{"formula": "Zn2SO", "sg": "P-4m2", "xc": "GGA-PBEsol", "remark": "doubtful: it includes the strain energy of another functional's geometry", "mixing enthalpy with respect to F-43m ZnO and F-43m ZnS [meV per atom]": 97.58}